DFT results

* amorphous SiO2 film surface with an areal OH density of 4.1/nm², reaction O-H* + Hf(OtBu)4 → O-Hf(OtBu)3* + tBuOH (Hf(OtBu)4 = tetrakis(tert-butoxo)hafnium) at a full inhibitor layer of bis(dimethylamino)dimethylsilane (bound by SiMe2(NMe2)2 + H* → SiC4H12N* + C2H7N; 2.1 per nm²), less one molecule per cell,, supercell area of 1.45 nm²: rev-vdW-DF2//r2SCAN+rVV10 (remark: not checked against measurements; one patch of a glass that a learned potential made; the reference layer relaxed to a lower form; the slab has a lower form) transition-state energy referenced to the reactants at infinite separation -0.22 eV, E(adsorbed products) − E(separated reactants) -0.54 eV, reaction energy from the separated reactants to the separated products -0.42 eV